SiO₂ film on (11-20)-oriented 4H-SiC, C atom (bonded to 1 C at 1.56 Å and 3 Si at 1.92 to 1.95 Å; 1.7 Å from the defect's centre; 5.5 Å into the 4H-SiC from the interface) at a Si vacancy (charge +1; spin moment 1 μB; 6.8 Å into the 4H-SiC from the interface) in a stack
functional: HSE06 ΔSCF
remark: atoms' shifts narrowly missed their lab check; one small model of the interface; the mean of any spin-split line; atoms move off their sites
change in the same atom's C 1s binding energy on introducing the defect: 1.11 eV

uncovered (110) face of molybdenum, C atom (bonded to 3 H and C; one of 4 alike) of intact adsorbed Zr(NEtMe)4, coverage 0.65 × 10¹⁴ cm⁻²
functional: RPBE ΔSCF on r2SCAN+rVV10 geometries
remark: not checked against measurements; a charge-transfer final state, so the main line may lie higher
core-level C 1s binding-energy shift (relative to C bonded to 3 H and C in gaseous Zr(NEtMe)4, after adding the adsorbate-free surface's work function): -0.18 eV

a-Si₃N₄ with 4.3 NH₂/nm² and 4.3 NH/nm², C atom (bonded to 3 H and N; one of 6 alike) of intact adsorbed ZrCp(NMe2)3, coverage 0.86 × 10¹⁴ cm⁻²
functional: HSE06 ΔSCF on r2SCAN+rVV10 geometries
remark: not checked against measurements; one small patch, and a learned potential made the glass; the surface is metastable, as it has a lower form; partly dissociated, with a bond stretched by over 18%; a bond of the surface opens
C 1s CLS w.r.t. C coordinated to 3 H and 1 N in the free CpZr(NMe2)3 molecule: -0.56 eV

bare CoSi2(111), ending in a Si-Co-Si trilayer, C atom (in C4CoO4; bonded to O and Co, and to Co of the surface) of reacted Co2(CO)8 (split into 2 × C4CoO4 (on Co and Si)), coverage 0.91 per nm²
functional: PBEsol ΔSCF on r2SCAN+rVV10 geometries
remark: not checked against measurements; other products may be lower
core-level C 1s binding-energy shift (relative to C bonded to O and Co in gaseous Co2(CO)8, a mean over 6 such atoms, after adding the adsorbate-free surface's work function): -2.70 eV

hexagonal La₂O₃(0001) hydroxylated to 10.0 OH groups/nm², C atom (in CHO2; bonded to H and 2 O) of reacted HCOOH (split into CHO2 (on La) and H (on O)), coverage 0.83 × 10¹⁴ cm⁻²
functional: PBEsol ΔSCF on r2SCAN+rVV10 geometries
remark: not checked against measurements; one of several forms of this termination; the surface is metastable, as it has a lower form; other products may be lower; a little less sure, as it converged slowly
C 1s XPS peak shift on the binding-energy scale (zero at C bonded to H and 2 O in gas-phase HCOOH): -3.71 eV

uncovered (0001) face of rhenium, C atom (in C3H9Si; bonded to 3 H and Si, and to Re of the surface) of the adsorbed product of the step SiMe3(NMe2) → SiMe3* + NMe2*, coverage 0.95 × 10¹⁴ cm⁻²
functional: PBEsol ΔSCF on r2SCAN+rVV10 geometries
remark: not checked against measurements; the product may have lower forms
core-level C 1s binding-energy shift (relative to C bonded to 3 H and Si in gaseous SiMe3(NMe2), after adding the adsorbate-free surface's work function): -0.90 eV

bare Pt(111), C atom (bonded to 3 F and C; C-F 1.33 to 1.35 Å, C-C 1.53 Å) of intact adsorbed hexafluoroacetylacetone (enol), coverage 0.94 per nm²
functional: RPBE ΔSCF on r2SCAN+rVV10 geometries
remark: not checked against measurements
core-level C 1s binding-energy shift (relative to C bonded to 3 F and C in gaseous Hhfac, 1.32, 1.34, 1.35 and 1.54 Å from its heavy neighbours, after adding the adsorbate-free surface's work function): -2.10 eV

bare, unpassivated amorphous HfO₂, C atom (bonded to 3 H and O) of intact adsorbed MeOH, coverage 0.84 × 10¹⁴ cm⁻²
functional: HSE06 ΔSCF on r2SCAN+rVV10 geometries
remark: not checked against measurements; one small patch, and a learned potential made the glass; at best metastable, as a reacted form is lower
C 1s XPS chemical shift from C bound to 3 H and one O in gaseous methanol: -0.31 eV